[r2SCAN] monoclinic As3SrW in C2/m: D(E) averaged from about 0.2 eV below to about 0.2 eV above E_F = 0.369 states/eV per atom
[HSEsol] anorpiment (As2S3), at 1 GPa: calculated minimum direct band gap = 2.697 eV, median ħω of optical transitions = 5.888 eV [measured: As2S3 (phase not stated) at ambient pressure: smallest direct gap = 2.9 eV (single crystal, 10 K, strong direct-transition edge, optical absorption)]
[HSE06+D3] AgAuS in P21/m: calculated bandgap = 0.96 eV
[TASK] tetragonal CuGa2NaTe4 in I-42m: hole effective mass (harmonic mean over directions) = 0.368 m_e
[GAM] orthorhombic Br3ClGeTl2 in Immm: lowest Γ-point phonon frequency excluding acoustic modes (imaginary reported as negative) = -129.8 cm-1, strong-absorption edge at α = 10 × 10⁴ cm⁻¹ = 2.380 eV, reflectivity at 589 nm = 20.93 %, n at 589 nm = 2.612, extinction coefficient at 193 nm = 1.228
[LDA] tetragonal AgAu2Sn in P4/mmm: calculated bandgap = 0.00 eV
[PET-MAD-S 1.6 (machine-learned potential)] hexagonal Ag2Al3CuY3 in P-62m: formation enthalpy = -0.49 eV/atom
[r2SCAN+D3(BJ)] BiSBr in P3m1: density = 5.948 g cm⁻³, average nearest-neighbor distance = 2.832 Å, a-axis lattice constant = 4.054 Å, unit-cell parameter c = 6.295 Å, mean distance between the bromine site and the 3 closest atoms = 3.049 Å [measured: BiSBr (Pnma): density = 6.83 g/cm³ (298 K, X-ray)]
[rVV10] monoclinic C6H9N3S2 in P21, +1.5% biaxial strain in the (001) plane: longest C–X distance (X = first-shell neighbor) = 1.694 Å, out-of-plane strain normal to (001) = -0.235 %
[HSEsol] RbTlSc2Te4 in P-6m2: volume per atom = 31.7 Å³ per atom
[PET-OMat-S (machine-learned potential)] tetragonal GaGePt6 in I-42m, +0.8% biaxial strain in the (001) plane: energy difference ΔE with respect to the unstrained lattice = 1.091 meV per atom, mean in-plane stress σ_∥ (positive = tensile) = 1.398 GPa
[r2SCAN+rVV10] orthorhombic AgZn5 in Cmmm, -2.25% uniaxial strain along [010]: volume per atom = 14.3 Å³ per atom
[GFN1-xTB (tight binding)] monoclinic PSe5Zr4 in C2/m, +0.8% biaxial strain in the (001) plane: volume per atom = 23.8 Å³ per atom
[HSE06] monoclinic AgAuCs2P2Rb2 in C2: volume per atom = 33.8 Å³ per atom
[PBEsol+DMFT] orthorhombic NbS3 in Cmcm: largest long-lived d-shell local moment in the paramagnetic state = 0.072 μ_B, maximum equal-time d-shell moment = 1.641 μ_B, quasiparticle mass enhancement 1/Z = 1.076
[PBEsol] Pd3Si4 in R-3m, +2.4% biaxial strain in the (0001) plane, other dimensions held: D(E) averaged from about 0.2 eV below to about 0.2 eV above E_F = 0.337 states/eV per atom, energy difference ΔE with respect to the unstrained lattice = 17.46 meV per atom, mean in-plane stress σ_∥ (positive = tensile) = 7.109 GPa
[PET-OMAD-S (machine-learned potential)] hexagonal Ag2Sn3 in P63/mmc (remark: without LO-TO splitting): highest Γ-point phonon frequency = 165 cm-1
[r2SCAN+D3(BJ)] tetragonal MoNb7 in P4/mmm: volume per atom = 17.4 Å³ per atom
[HSE06] rhombohedral ordered PbHf0.6Ti0.4O3 in R3m, at 10 GPa: calculated minimum direct band gap = 3.790 eV
[PBEsol] trigonal AgCo2Cu2In in P3m1: density = 9.714 g cm⁻³, average nearest-neighbor distance = 2.546 Å, a-axis lattice constant = 4.204 Å, unit-cell parameter c = 5.222 Å, mean distance between the Co site and its first-shell neighbors = 2.692 Å
[MACE-MPA-0 (machine-learned potential)] rhombohedral Co2CrGaO6 in R3, -0.8% biaxial strain in the (0001) plane: energy difference ΔE with respect to the unstrained lattice = 1.191 meV per atom, mean in-plane stress σ_∥ (positive = tensile) = -2.510 GPa
[PBEsol] monoclinic CrInTe4 in P2/m, -4.5% uniaxial strain along [010]: a-axis lattice constant = 5.879 Å, cell length b = 3.690 Å, unit-cell parameter c = 7.478 Å, density = 7.008 g cm⁻³, average nearest-neighbor distance = 2.688 Å, shortest Te–neighbor distance in the first coordination shell = 2.619 Å
[PET-OMat-S (machine-learned potential)] rhombohedral Al2Ga3InN6 in R3: bulk modulus B = 165 GPa
[r2SCAN] tetragonal Ag2AsPd5 in I4/mmm, -2.25% biaxial strain in the (110) plane: D(E) averaged from about 0.2 eV below to about 0.2 eV above E_F = 0.458 states/eV per atom, energy difference ΔE with respect to the unstrained lattice = 2.985 meV per atom, mean in-plane stress σ_∥ (positive = tensile) = -1.184 GPa
[BEEF-vdW] monoclinic Hg3Pb2S2Te3 in Cm, on the lattice of Cd2Hg3S2Te3: calculated minimum direct band gap = 0.357 eV
[PBEsol] orthorhombic BiCsNa2 in Pmmn (remark: without LO-TO splitting): highest Γ-point phonon frequency = 180 cm-1
[HSE06] monoclinic MgO12V5 in C2, -1% uniaxial strain along [100]: a-axis lattice constant = 9.897 Å, cell length b = 9.071 Å, unit-cell parameter c = 5.781 Å, density = 3.215 g cm⁻³, average nearest-neighbor distance = 1.713 Å, shortest Mg–neighbor distance in the first coordination shell = 2.048 Å
[AM05] LiCa2AgCl6 in R3, -1% biaxial strain in the (0001) plane (remark: doubtful): hole effective mass (harmonic mean over directions) = 3.615 m_e
[MACE-MPA-0 (machine-learned potential)] trigonal Cu2O3Zn in P-3m1 (remark: without LO-TO splitting): highest Γ-point phonon frequency = 408 cm-1
[r2SCAN+SOC] tetragonal NbPd12Sb2Zr in I4/mmm: D(E) averaged from about 0.4 eV below to about 0.4 eV above E_F = 0.461 states/eV per atom
[r2SCAN] NbGaO2 in R-3m: density = 6.421 g cm⁻³, average nearest-neighbor distance = 2.128 Å, a-axis lattice constant = 2.901 Å, unit-cell parameter c = 20.73 Å, mean distance between the niobium site and the 6 closest atoms = 2.119 Å
[r2SCAN] monoclinic InO4Ru in P21/c, -1.5% biaxial strain in the (001) plane: volume per atom = 11.6 Å³ per atom